formula & system & theory & remark & result \\
\hline
initially bare Cu(111), then modified (added H: 27.3 per nm²) & recoil ejection of H from the surface, kick along the outward normal to the H atom, which has 3 H-Cu bonds to the surface and is outermost, 0.66 nm² cell at 0 K & r²SCAN molecular dynamics & not checked against measurements; may be off, as the trajectory didn't conserve energy well & outward kinetic energy of escaped hydrogen (estimated, 2.684 eV recoil) 0.03 eV \\
initially clean asymmetric-dimer Ge(100)-p(2×2) with HCl added to a coverage of 1.6 × 10¹⁴ cm⁻² & recoil ejection of H from the surface, outward normal impulse on the hydrogen atom, bound to 1 surface germanium atom and recessed 0.51 Å from the highest atom, 1.28 nm² simulation cell at 0 K & r²SCAN molecular dynamics & not checked against measurements & outward kinetic energy of escaped hydrogen (estimated, 3.286 eV recoil) 0.08 eV; outward kinetic energy of escaped hydrogen (estimated, 4.704 eV recoil) 1.53 eV \\